Calculated properties

formula & system & method & remark & result \\
\hline
an adlayer of CH3O on Si-terminated C54-TiSi2(111) & 1.36 nm² cell & RPBE//rev-vdW-DF2 & not checked against measurements; the surface itself rearranges & mean energy of formation per adspecies at a surface density of 2.9 nm⁻², relative to CH4(g), H2O(g) and H2(g) 0.67 eV; mean energy of formation per adspecies at a surface density of 5.9 nm⁻², relative to CH4(g), H2O(g) and H2(g) 0.76 eV; mean energy of formation per adspecies at a surface density of 7.3 nm⁻², relative to CH4(g), H2O(g) and H2(g) 0.90 eV; mean energy of formation per adspecies at a surface density of 8.1 nm⁻², relative to CH4(g), H2O(g) and H2(g) 0.87 eV; mean energy of formation per adspecies at a surface density of 8.8 nm⁻², relative to CH4(g), H2O(g) and H2(g) 0.92 eV \\
layer of atomic fluorine adsorbed on the silicon-terminated (10-11) face of hexagonal MoSi2 & 1.07 nm² cell & rev-vdW-DF2 & not checked against measurements & integral formation energy per adsorbate at 0.9 nm⁻², referred to gaseous F2 -3.94 eV \\
C5H5 adsorbed on Pt(111) & 1.69 nm² cell & rev-vdW-DF2 & not checked against measurements; lies above a mixture of thinner and denser layers in rev-vdW-DF2 & E_f per adsorbate at 3.5 nm⁻² (average, referenced to CH4(g) and H2(g)) 4.91 eV \\
C5H5 adsorbed on Ru(10-15) & 1.69 nm² cell & r2SCAN+rVV10//rev-vdW-DF2 & not checked against measurements & E_f per adsorbate at 0.6 nm⁻² (average, referenced to CH4(g) and H2(g)) 3.75 eV; E_f per adsorbate at 1.2 nm⁻² (average, referenced to CH4(g) and H2(g)) 3.88 eV; E_f per adsorbate at 1.8 nm⁻² (average, referenced to CH4(g) and H2(g)) 3.92 eV; E_f per adsorbate at 2.4 nm⁻² (average, referenced to CH4(g) and H2(g)) 3.94 eV; E_f per adsorbate at 3.0 nm⁻² (average, referenced to CH4(g) and H2(g)) 4.23 eV; E_f per adsorbate at 3.5 nm⁻² (average, referenced to CH4(g) and H2(g)) 4.59 eV \\
W adatom layer on the Si-terminated (112) face of tetragonal-phase WSi2 & 1.24 nm² cell & r2SCAN+rVV10//rev-vdW-DF2 & not checked against measurements; the surface itself rearranges; at best metastable in rev-vdW-DF2; lies above a mixture of thinner and denser layers in rev-vdW-DF2 & ΔE_f per adsorbate at 6.4 nm^-2 vs. W(s), mean 1.20 eV \\
layer of adsorbed Cl atoms on Si-terminated ZrSi2(021) (c < a < b setting) & 0.92 nm² cell & rev-vdW-DF2 & not checked against measurements; the surface itself rearranges & integral formation energy per adsorbate at 8.7 nm⁻², referred to gaseous Cl2 -2.08 eV \\
HCOO* on W(110) & 1.14 nm² cell & r2SCAN+rVV10//rev-vdW-DF2 & a forced packing, past saturation & mean energy of formation per adspecies at a surface density of 9.7 nm⁻², relative to H2O(g), CH4(g) and H2(g) 0.67 eV; mean energy of formation per adspecies at a surface density of 10.5 nm⁻², relative to H2O(g), CH4(g) and H2(g) 0.91 eV; mean energy of formation per adspecies at a surface density of 11.4 nm⁻², relative to H2O(g), CH4(g) and H2(g) 1.24 eV \\
an adlayer of BH on Rh(111) & 1.01 nm² cell & RPBE//rev-vdW-DF2 & - & E_f per adsorbate at 1.0 nm⁻² (average, referenced to BH3(g) and H2(g)) -1.61 eV; E_f per adsorbate at 4.0 nm⁻² (average, referenced to BH3(g) and H2(g)) -1.61 eV; E_f per adsorbate at 6.0 nm⁻² (average, referenced to BH3(g) and H2(g)) -1.60 eV; E_f per adsorbate at 7.9 nm⁻² (average, referenced to BH3(g) and H2(g)) -1.59 eV; E_f per adsorbate at 9.9 nm⁻² (average, referenced to BH3(g) and H2(g)) -1.59 eV; E_f per adsorbate at 11.9 nm⁻² (average, referenced to BH3(g) and H2(g)) -1.57 eV \\
an adlayer of SiF on Ru/Si-terminated CsCl-type RuSi(110) & 0.97 nm² cell & rev-vdW-DF2 & not checked against measurements; the surface itself rearranges; at best metastable in rev-vdW-DF2; a forced packing, past saturation & mean energy of formation per adspecies at a surface density of 15.4 nm⁻², relative to HF(g), SiH4(g) and H2(g) -0.94 eV \\
CH* on Cu(111) & 0.9 nm² cell & rev-vdW-DF2 & the surface itself rearranges & E_f per adsorbate at 6.7 nm⁻² (average, referenced to CH4(g) and H2(g)) 2.42 eV; E_f per adsorbate at 10.0 nm⁻² (average, referenced to CH4(g) and H2(g)) 2.59 eV \\
adlayer of MoCp on Mo(111) & 1.55 nm² cell & RPBE//rev-vdW-DF2 & not checked against measurements & adlayer formation energy per adsorbate at 0.6/nm², with bulk Mo, gaseous CH4 and gaseous H2 as reference states 4.65 eV; adlayer formation energy per adsorbate at 1.3/nm², with bulk Mo, gaseous CH4 and gaseous H2 as reference states 4.79 eV; adlayer formation energy per adsorbate at 1.9/nm², with bulk Mo, gaseous CH4 and gaseous H2 as reference states 5.07 eV; adlayer formation energy per adsorbate at 2.6/nm², with bulk Mo, gaseous CH4 and gaseous H2 as reference states 5.16 eV; adlayer formation energy per adsorbate at 3.2/nm², with bulk Mo, gaseous CH4 and gaseous H2 as reference states 5.56 eV; adlayer formation energy per adsorbate at 3.9/nm², with bulk Mo, gaseous CH4 and gaseous H2 as reference states 6.01 eV \\
an adlayer of Cp on Si-terminated NbSi2(10-12) & 1.53 nm² cell & r2SCAN+rVV10//rev-vdW-DF2 & not checked against measurements; the surface itself rearranges & E_f per adsorbate at 5.2 nm⁻² (average, referenced to CH4(g) and H2(g)) 6.58 eV; E_f per adsorbate at 5.9 nm⁻² (average, referenced to CH4(g) and H2(g)) 6.79 eV \\
adlayer of TaCp on N-terminated ε-TaN(10-11) & 1.96 nm² cell & rev-vdW-DF2 & not checked against measurements; a forced packing, past saturation & adlayer formation energy per adsorbate at 4.6/nm², with bulk Ta, gaseous CH4 and gaseous H2 as reference states 4.64 eV; adlayer formation energy per adsorbate at 5.1/nm², with bulk Ta, gaseous CH4 and gaseous H2 as reference states 5.05 eV \\
NH adsorbed on Al-terminated γ-TiAl(110) & 1.37 nm² cell & optB88-vdW//rev-vdW-DF2 & not checked against measurements & E_f per adsorbate at 0.7 nm⁻² (average, referenced to NH3(g) and H2(g)) -1.16 eV; E_f per adsorbate at 2.2 nm⁻² (average, referenced to NH3(g) and H2(g)) -1.17 eV; E_f per adsorbate at 4.4 nm⁻² (average, referenced to NH3(g) and H2(g)) -1.17 eV; E_f per adsorbate at 6.6 nm⁻² (average, referenced to NH3(g) and H2(g)) -1.12 eV; E_f per adsorbate at 8.8 nm⁻² (average, referenced to NH3(g) and H2(g)) -1.08 eV \\
Ni-terminated (100) surface of δ-phase Ni2Si with adsorbed N atoms (lattice axes b < a < c) & 1.05 nm² cell & r2SCAN+rVV10//rev-vdW-DF2 & not checked against measurements; the surface itself rearranges; at best metastable in rev-vdW-DF2; may be far too high, as forms that rebuild the surface were set aside & integral formation energy per adsorbate at 11.5 nm⁻², referred to gaseous N2 0.63 eV \\
Me-amd-covered Ni/Si-terminated NiSi(111) & 1.16 nm² cell, Me-amd: N,N'-dimethylacetamidinate & rev-vdW-DF2 & not checked against measurements; a forced packing, past saturation & mean energy of formation per adspecies at a surface density of 4.3 nm⁻², relative to CH4(g), NH3(g) and H2(g) 3.68 eV; mean energy of formation per adspecies at a surface density of 5.2 nm⁻², relative to CH4(g), NH3(g) and H2(g) 4.39 eV \\